DFT results

formula	symmetry	case	functional	E_vac − E_CBM [eV]	lab value
rock-salt CdS	Fm-3m, no. 225	(110) slab, 13.3 Å film	r²SCAN	4.89	CdS (P63mc): electron affinity = 4.5 eV